Calculated properties

HSE06 ΔSCF on r2SCAN+rVV10 geometries predicts that a surface Zn atom (bonded to 3 O, and to S of the adsorbate; 0.2 Å above the adsorbate-free surface's top heavy atom) beside reacted EtSH (split into C2H5S (on Zn) and H (on O)) on bare wurtzite ZnO(10-10) (coverage 0.75 per nm²) (remark: its lab check passed, but had no case like this; its calibration, in a metal, may not carry over; other products may be lower) has a Zn 2p3/2 binding energy (referenced to the vacuum level of the adsorbate-free surface, calibrated to one measured line) of 1026.00 eV.